Calculated properties

[r2SCAN] Ni2HfAl [P63/mmc]: Re εr at 633 nm wavelength = 4.0, ε″(633 nm) = 13
[r2SCAN] tetragonal Y4Co3Al16 [P4/mmm]: Re εr at 633 nm wavelength = 7.1, ε″(633 nm) = 24
[r2SCAN+rVV10] trigonal WMo2Te2Se2S2 [P3m1]: Re εr at 633 nm wavelength = 14, ε″(633 nm) = 9.4
[r2SCAN] tetragonal AcPdSi3 [I4mm]: Re εr at 633 nm wavelength = 5.0, ε″(633 nm) = 21
[r2SCAN] orthorhombic RhCuAuZn [Pmmm]: Re εr at 633 nm wavelength = -3.6, ε″(633 nm) = 19
[r2SCAN] orthorhombic ZrTa2Ru [Immm]: Re εr at 633 nm wavelength = 2.9, ε″(633 nm) = 36
[r2SCAN] orthorhombic Ba3Ag9Al2 [Immm]: Re εr at 633 nm wavelength = -8.2, ε″(633 nm) = 12
[r2SCAN+rVV10] GaSn4Te5 [Immm]: Re εr at 633 nm wavelength = -26, ε″(633 nm) = 51
[r2SCAN] orthorhombic Hf3Co2Rh [Cmmm]: Re εr at 633 nm wavelength = 6.5, ε″(633 nm) = 15
[r2SCAN] orthorhombic Ca3Ag2Sn3 [Cmcm]: Re εr at 633 nm wavelength = 5.2, ε″(633 nm) = 20
[r2SCAN] Y2RhCuAl4 [Amm2]: Re εr at 633 nm wavelength = -1.0, ε″(633 nm) = 19
[r2SCAN] CuSn2 [Pnma]: Re εr at 633 nm wavelength = -30, ε″(633 nm) = 27
[r2SCAN] Nb3WMo4 [P4/mmm]: Re εr at 633 nm wavelength = -3.1, ε″(633 nm) = 21
[r2SCAN] hexagonal HfZrPd4Ga2 [P-6m2]: Re εr at 633 nm wavelength = 7.2, ε″(633 nm) = 6.6
[r2SCAN] hexagonal ZnSc4N3 [P6_3/mmc]: Re εr at 633 nm wavelength = -0.24, ε″(633 nm) = 3.5
[r2SCAN] Ta2Rh3 [Fdd2]: Re εr at 633 nm wavelength = 5.1, ε″(633 nm) = 30
[r2SCAN] Y2MgNi3Ge4 [P-4m2]: Re εr at 633 nm wavelength = 0.46, ε″(633 nm) = 14
[r2SCAN] Ca4HfTa3N8 [R-3m]: Re εr at 633 nm wavelength = 3.4, ε″(633 nm) = 3.1
[r2SCAN] rhombohedral ordered HfSb0.5As0.5 [R3m]: Re εr at 633 nm wavelength = 6.4, ε″(633 nm) = 20
[r2SCAN] SrCuS2 [P4/nmm]: Re εr at 633 nm wavelength = 2.2, ε″(633 nm) = 2.0
[r2SCAN] rhombohedral SrIrZnSn [R3m]: Re εr at 633 nm wavelength = -8.6, ε″(633 nm) = 11
[r2SCAN] rock-salt terbium monosulfide: Re εr at 633 nm wavelength = -8.2, ε″(633 nm) = 1.6
[r2SCAN] tetragonal BaNiCuSb2 [I-4m2]: Re εr at 633 nm wavelength = -0.94, ε″(633 nm) = 10
[r2SCAN] rhombohedral ordered In0.4Ga0.6 [R-3m]: Re εr at 633 nm wavelength = -35, ε″(633 nm) = 29